Calculated properties

clean Si(001)-(2×1) surface, εxx = εyy = +1.5%, neutral Ga atom on Si's site, 2.44 nm² surface cell by HSE06-D3(BJ)//r2SCAN+rVV10 (remark: r2SCAN+rVV10 missed its lab check; a bare dimer is flat rather than buckled in some state; its electronic state is in doubt; may include the trapping of the dopant's carrier; on this stretched face a flat dimer may be lower) => energy of the atom in the sixth layer relative to the ninth layer -0.21 eV
H-passivated Si(001)-(2×1) with +3.0% biaxial in-plane strain, neutral Pb atom on Si's site, 2.51 nm² surface cell by rev-vdW-DF2//r2SCAN+rVV10 (remark: r2SCAN+rVV10 missed its lab check) => energy of the atom in the sixth layer relative to the ninth layer -0.02 eV
H-covered Si(001)-2×1, strained by +3.0% in its plane, neutral Bi atom on Si's site, 2.51 nm² cell by RPBE//r2SCAN+rVV10 (remark: r2SCAN+rVV10 missed its lab check) => energy of the atom in the sixth layer relative to the ninth layer -0.01 eV, segregation energy from layer 9 to the outermost layer with the H at that surface site desorbed as ½ H2, negative if favored -1.67 eV